Calculated properties

GaAl3P4 in P-43m by DFT (LDA) → direction-averaged hole mass m_h (harmonic mean) 0.315 m₀
MgIn2HfO6 in R-3, no. 148, under uniaxial strain of -0.5% in the [1-100] direction by hybrid DFT (HSE06) → mean ε_trans 0.146 %
Hf5CrN6 in C2/m by vdW-DF2 (remark: not the ground state) → magnetic moment per atom 0.18 Bohr magnetons per atom
RhMgIn3 in Pm-3m, no. 221 by DFT (LDA) → density of states N(E) averaged over approximately E_F ± 0.2 eV 0.472 states/eV per atom
HfTaMo2Ge2 in P4mm, no. 99 by DFT (LDA) → mean atomic volume 16.2 Å³ per atom
La3Cd4 in Immm, no. 71 by DFT (r2SCAN) → mass per unit volume 7.197 g/cm³, average nearest-neighbor distance 3.132 Å, unit-cell parameter a 3.616 Å, b 5.061 Å, cell parameter along the c axis 21.84 Å, avg. 1NN shell distance (Cd site) 2.972 Å
La2Te2S in R-3m, -3% biaxial strain in the (0001) plane by r2SCAN+D4 → mean atomic volume 34.5 Å³ per atom
Co3Ni3Pt2 in Pmmm, no. 47 by HSE12s → density of states N(E) averaged over approximately E_F ± 0.2 eV 0.284 states/eV per atom, near-E_F spin polarization -42.95 %, max. atomic spin moment m_s 2.482 μ_B
InGa4As3Sb2 in Imm2, no. 44 by DFT (LDA) (remark: doubtful: it includes the strain energy of another functional's geometry) → E_f -0.19 eV per atom
Zn3Se2Te in P3m1 by DFT-PBEsol → mean atomic volume 24.2 Å³ per atom
InGa2 in I4/mmm, no. 139 by HSE12s → density of states N(E) averaged over approximately E_F ± 0.2 eV 0.373 states/eV per atom, ⟨v_F⟩ 14.84 10⁵ m/s
CoNi in Pmma, no. 51, P = 10 GPa by HSE12 → magnetic moment per atom 1.32 Bohr magnetons per atom [experiment: CoNi (Fm-3m) at ambient pressure: saturation moment per atom = 1.2 μB (extrapolated to 0 K and infinite field, magnetic induction)]